## SiHI3(ads) → SiHI2(ads) + I(ads) on Si-terminated NiSi2(111)
harmonic transition-state theory on RPBE//rev-vdW-DF2 results
remark: the saddle is mainly another motion than the bond's breaking; the reactant is unbound in this method, so this means little
200 °C forward rate constant, log10(k/s⁻¹): 8.3
300 °C forward rate constant, log10(k/s⁻¹): 9.1
400 °C forward rate constant, log10(k/s⁻¹): 9.6

## amorphous In-Ga-Sn oxide (In:Ga:Sn = 1:1:1)
HSE06 results
remark: a learned potential made the glass; not checked against measurements
mean m_e*: 0.248 m_0

## gaseous HfMeF2, name: difluoro(methyl)hafnium
ωB97M-V without VV10//ωB97X-D3(BJ) results
remark: not checked against measurements
α_iso (static, electronic): 9.20 Å3

## Σ3 asymmetric tilt GB in fcc Al, (77-5) plane of one grain facing (-1 -1 11) of the other, tilt axis [1-10]
PBEsol results
remark: not checked against measurements
W_sep: 1.78 J/m²